HSE06 on r²SCAN geometries predicts that a Ga atom (with a share of the trapped electrons; neighbours O at 1.91, 1.92, 1.99 and 2.01 Å; nearest metal Ga at 2.80 Å; 1.83 Å from the defect) at an O vacancy holding one H (charge -1; as H on metal; the missing O was bonded to 4 Ga; nearest metals Ga at 1.4 Å, Ga at 1.8 Å, Ga at 2.3 Å, Ga at 2.5 Å and Ga at 3.3 Å) in amorphous oxide of In and Ga in the atomic ratio 1:5 (remark: such values missed their lab check; a learned potential made the glass; it may ionize in a larger cell; metals trap two of the electrons, and in HSE06 such forms are almost never as stable as charge +1) has a ⁷¹Ga quadrupole coupling constant (C_Q) of 18.4 MHz and a η (EFG) of 0.48.
HSE06 hybrid DFT gives the Zr_Hf–Sc_Hf complex in Hf1 O2 (Pca2_1, orthorhombic) (charge 0, spin 1/2, about C1 symmetry) (remark: the electron may be partly the host's own) a total net spin on hafnium atoms of -0.03 electrons, a total net spin on oxygen atoms of 1.04 electrons, a total net spin on scandium atoms of -0.01 electrons and a total net spin on zirconium atoms of 0.00 electrons.
BEEF-vdW on rev-vdW-DF2 geometries gives an ordered monolayer of the thiol C4H10S (R-SH → RS* + ½ H2, R = butyl) on clean θ-TaN(0001) slab terminated in Ta (3.84 molecules per nm², 2 per cell) (remark: not checked against measurements; the uncoated surface has a lower, rebuilt form) a grafting energy per molecule from the vapour onto the ungrafted surface (favourable when negative) of -2.74 eV.
r2SCAN meta-GGA gives the P_N–Be_Ga complex in Ga1 N1 (charge +1) (remark: such values missed their lab check, which had only other elements) a defect-induced change in the 2p binding energy of one gallium atom 3.7 Å from the center of the defect (initial-state model, relative to the perfect crystal) of 0.28 eV and a defect-induced change in the 2p binding energy of one gallium atom 3.8 Å from the center of the defect (initial-state model, relative to the perfect crystal) of 1.35 eV.
rev-vdW-DF2 gives the reaction CHCCHC* → 2 CHC* on Ni/Si-terminated NiSi(010) (axes b < a < c) (remark: the surface itself rearranges) a C–C distance at the transition state (breaking bond) of 2.35 angstrom, a TS imaginary mode frequency with a frozen slab (absolute value) of 326 cm-1, a q_ads(TS), net Bader charge of -2.53 e and a zero-point energy correction to the forward activation energy of -0.10 eV.
r²SCAN+rVV10 on rescaled r²SCAN geometries gives Br diffusing interstitially in Al1 Co1 (Pm-3m, cubic) (remark: not checked against measurements; run without spin, though r2SCAN would give the crystal moments; the small cell strains the interstitial, raising its energy; the small cell strains the saddle, raising its energy) a migration barrier for 3D diffusion without ZPE correction of 0.50 eV and a migration energy Em for three-dimensional diffusion including r2SCAN ZPE of 0.49 eV.
LAK on r²SCAN geometries predicts that an In atom (neighbours O at 2.06, 2.10, 2.14, 2.24 and 2.27 Å; nearest metal Zn at 3.22 Å; 2.65 Å from the defect) at interstitial H (charge +1; as a hydroxyl; nearest metals In at 2.5 Å, Ga at 2.6 Å, In at 2.7 Å, In at 2.7 Å and In at 2.7 Å) in amorphous InGaZnO_x (In/Ga/Zn molar ratio 3/1/1) (remark: such values missed their lab check, which had only other elements; a learned potential made the glass) has a ¹¹⁵In nuclear quadrupole coupling constant (C_Q) of -193 MHz and a η (EFG) of 0.21.
r²SCAN+rVV10 predicts that a free film of body-centred tetragonal (P42/mnm) ZnO (bare, from bulk and surface energies alone) (remark: this method missed its lab check; rough under about 2 nm) has a thickness below which it is more stable than the wurtzite (P63mc) phase (at that phase's density) of 1.4 nm.
HSE06 hybrid DFT gives the point defect Ir_Zn in zincblende ZnS (F-43m, cubic) a highest stable charge q of 2 e and a lowest stable charge state of -1 e.
r2SCAN meta-GGA gives 4H-SiC (P63mc) with Mg on 6.25% of the C sites (3.0×10²¹ cm⁻³) (periodic array of neutral dopants, site beside 4 Si (quasi-cubic), at the undoped r2SCAN lattice, site symmetry 1, no spin-orbit coupling) (remark: not checked against measurements; the structure may be peculiar to so small a cell; another form is close in energy, and other methods may prefer it) a v/v0 of the valence band, unfolded, at the energy one hole per dopant would reach of 0.76, an unfolded valence-band spectral weight retained at the filling level for one hole per dopant atom of 61 %, a share of the band on Mg in the valence band at the level that one hole per dopant would reach of 0.1 % and a pristine-crystal projected weight of the VB on the substituted atom at the level one hole per dopant would reach of 4.4 %.
harmonic transition-state theory on optB88-vdW//rev-vdW-DF2 predicts that HI(ads) → H(ads) + I(ads) over Mo(110) at 2.7 nm⁻² CH2CHCH2 precoverage (1.12 nm² cell) (remark: the same calculation in rev-vdW-DF2 missed its lab check on clean surfaces' barriers; any barrier to entering the layer is left out) has a log10 of the reactive sticking probability at 300 °C, assuming no blocking by the layer of 0.0.
r²SCAN+rVV10 predicts that the reaction Si-O + CH3OH → Si-OCH3 + H-O of one molecule with one Si-O bond in organosilicate glass (SiCOH) with CH3/Si = 1/3 (Si30C10O55H30 model) (at one 1.62 Å bond picked for a low transition state, with the attacked Si bonded to 4 O, and the leaving O to 2 Si at an angle of 122° to the bond, with the molecule beside it, before it reacts) (remark: the glass is a bond-switching model) has a q_Bader(attacked Si) of 3.26 e, a leaving O Bader charge of -1.63 e, a net Bader charge on the reacting molecule's O of -1.20 e and a q_Bader(transferred H) of 0.63 e.
ωB97M-V//ωB97X-D3(BJ) predicts that the pre-reactive complex for gas-phase ligand exchange between ZrH3Cl and SiH4 to form ZrH4 and SiH3Cl (singlet) (remark: not checked against measurements) has a relative enthalpy ΔH at 298 K (isolated reactants taken as zero) of -35.5 kJ mol⁻¹.
PBE0-D3(BJ)//ωB97X-D3(BJ) predicts that the gas-phase ligand exchange MoOF4 + SiCl4 → MoOClF3 + SiCl3F (remark: not checked against measurements; part of the path wasn't followed, so the barrier may be higher) has a singlet TS enthalpy at 298 K with respect to the isolated reactants of 74.4 kJ mol⁻¹.
r2SCAN meta-GGA gives an O atom (bonded to 1 In, 2 Ga and 1 Zn; 3.52 Å from the defect) at interstitial H (charge +1; as a hydroxyl; nearest metals Ga at 2.4 Å, Ga at 2.4 Å, Ga at 2.8 Å, Zn at 3.0 Å and Ga at 3.1 Å) in amorphous In-Ga-Zn oxide (In:Ga:Zn = 1:4:1) (remark: such values missed their lab check; a learned potential made the glass; the sign means little, as η is near 1) a ¹⁷O quadrupole coupling constant (C_Q) of 4.00 MHz and a η (EFG) of 0.90.
HSE06 + a hydrogenic model with r²SCAN's band mass predicts that the point defect Te_As in ordered AlSb0.125As0.875 (F-43m, cubic) (an ordered alloy, on the 24g site with 4 Al neighbours at a mean 2.47 Å) (remark: this method missed its lab check) has a trap level Et − Ev (+1/0) of 1.63 eV and a trap depth Ec − Et (+1/0) of 0.03 eV.